Calculated properties

## BaSrHfTiO6 (Pmmm, #47), uniaxially strained by -1% along [001]
PBE+U results
ΔE vs. the undeformed cell: 1.097 meV/atom
uniaxial stress σ (positive in tension): -2.588 GPa

## ScYN2 (P4/mmm)
MACE-MPA-0 (machine-learned potential) results
remark: without LO-TO splitting
highest optical phonon frequency at Γ: 518 cm⁻¹

## SbNbO4 (Pnna, #52)
PBE results
isotropic shear modulus μ (Hill approximation): 21.79 GPa
Young's modulus (Voigt–Reuss–Hill average): 59.34 GPa
Voigt-Reuss-Hill Poisson ratio ν_VRH: 0.362
longitudinal sound velocity vl (polycrystalline): 4.318 km/s
transverse elastic wave velocity in the polycrystal: 2.009 km/s
Debye temperature from elastic constants: 277.6 K

## TiGeSi2O8 (P3m1, #156), at a pressure of 15 GPa
LDA results
remark: doubtful
electron effective mass: 4.48 mₑ

## In2Ga2S3Se (P3m1, #156), ε_biax = +1% in the (0001) plane
PBE+D3(BJ) results
average volume per atom: 24.9 Å3/atom

## InBeP (P4/nmm, #129)
LDA results
remark: doubtful: it includes the strain energy of another functional's geometry
ΔHf: -0.09 eV atom⁻¹

## MoNb (P4/mmm, #123)
PET-OMat-S (machine-learned potential) results
remark: doubtful: the cell is unstable against strain in DFT
elastic modulus C11: 349.3 GPa
elastic modulus C12: 145.1 GPa
elastic modulus C13: 133.3 GPa
elastic modulus C33: 319.8 GPa
elastic modulus C44: 26.60 GPa

## B2 CoFe (Pm-3m)
PBE results
remark: doubtful
Fermi velocity averaged over the Fermi surface: 3.478 10⁵ m/s

## VO2(B) (C2/m, #12), +1.8% shear deformation between [010] and [001]
PBEsol results
total magnetic moment per atom: 0.33 Bohr magnetons per atom

## RbOs2S6 (Fd-3m, #227)
MACE-MPA-0 (machine-learned potential) results
remark: without LO-TO splitting
highest optical phonon frequency at Γ: 373 cm⁻¹

## K5RbS6 (Amm2, #38), ε_biax = -3% in the (100) plane
r2SCAN+D4 results
calculated Eg^dir: 1.945 eV

## Ni2In-type Co2Ge
PBE results
remark: doubtful
ΔHf: -0.04 eV atom⁻¹

## WNb3 (P4/mmm, #123)
PBEsol results
remark: without LO-TO splitting
highest optical phonon frequency at Γ: 244 cm⁻¹

## Ba2ZrSnO6 (P4/mmm, #123)
rigid-ion Morse (force field) results
remark: without LO-TO splitting
highest optical phonon frequency at Γ: 846 cm⁻¹

## Ga4PbSi (R3m, #160)
PBEsol results
average DOS within approximately ±0.2 eV of the Fermi level: 0.426 states/eV per atom

## rock-salt TiN (Fm-3m), +2% uniaxial strain along [001]
SevenNet-l3i5 (machine-learned potential) results
ΔE vs. the undeformed cell: 4.498 meV/atom
uniaxial stress σ (positive in tension): 7.351 GPa